Within HSE06, a C dopant on a N site (CN) in NTa2Zr [P4/nmm] (1 of 8 replaced) is found to have a density of states within about 0.4 eV of the Fermi level of 0.471 states/eV per atom.
Within HSE06, a neutral Al-site vacancy (VAl) (site 1 of 3) in Al4InSr2Zn3 [P-4m2] (30-atom supercell) is found to have a density of states within about 0.4 eV of the Fermi level of 0.320 states/eV per atom.
Within HSE12, CaPtSi [Pnma] is found to have a density of states within about 0.4 eV of the Fermi level of 0.320 states/eV per atom.
Within HSE12s, a Re dopant on a Ti site (ReTi) in anti-CdI2-type dititanium oxide (1 of 18 replaced) is found to have a density of states within about 0.4 eV of the Fermi level of 0.267 states/eV per atom.
Within r2SCAN+SOC, Hf substituting for Ta in TiTa2W3 [P4/mmm] (1 in 8) is found to have a density of states within about 0.4 eV of the Fermi level of 1.087 states/eV per atom.
Within BEEF-vdW, Ruddlesden–Popper O7Sr3V2 [I4/mmm] is found to have a density of states within about 0.4 eV of the Fermi level of 0.330 states/eV per atom.
Within r²SCAN, a Sc dopant on a Zr site (ScZr) in Co4NbZr [F-43m] (1 of 4 replaced) is found to have a density of states within about 0.4 eV of the Fermi level of 1.101 states/eV per atom, a spin polarisation near the Fermi level of 4.65 %, a net spin moment of the cell of 20.2 μB and a largest spin moment on one atom of 1.477 μB.
A neutral Ti-site vacancy (VTi) in Mo2NbTi [Fm-3m] (32-atom supercell) was studied in PBEsol, where its density of states within about 0.4 eV of the Fermi level equals 1.021 states/eV per atom.
Within r²SCAN, PPt3Se4Y8 [R-3m] is found to have a density of states within about 0.4 eV of the Fermi level of 0.607 states/eV per atom.
PdVW [P4/nmm] was studied in r²SCAN, where its density of states within about 0.4 eV of the Fermi level equals 0.708 states/eV per atom.
Within BEEF-vdW, AlCuTiW5 [Pmm2] is found to have a density of states within about 0.4 eV of the Fermi level of 0.897 states/eV per atom.
Within PBEsol, Ge2MoSi2V [Aem2] is found to have a density of states within about 0.4 eV of the Fermi level of 0.338 states/eV per atom, a shear modulus (Hill average) of 144.0 GPa, a Young's modulus (Hill average) of 341.7 GPa, a highest zone-centre vibration of the computed cell of 354.2 cm⁻¹, an energy of mixing from VMoGe4 and VMoSi4 in the Cmme structure of 26.60 meV/atom and a Poisson's ratio (Hill average) of 0.186.
Within LDA, a neutral Cd antisite on the Zr site (CdZr) in Cd3Zr [Pm-3m] (32-atom supercell) is found to have a density of states within about 0.4 eV of the Fermi level of 0.703 states/eV per atom.
Within LDA, Sc2Mo2B3 [P-1] is found to have a density of states within about 0.4 eV of the Fermi level of 0.504 states/eV per atom.
Within OFR2, a neutral Rh antisite on the Pt site (RhPt) in PtRh3Sr2 [R-3m] (24-atom supercell) is found to have a density of states within about 0.4 eV of the Fermi level of 1.023 states/eV per atom.
Within r2SCAN+D3(BJ), a Sb dopant on a Ta site (SbTa) (site 1 of 2) in 4Hb-tantalum disulfide (1 of 12 replaced) is found to have a density of states within about 0.4 eV of the Fermi level of 0.505 states/eV per atom.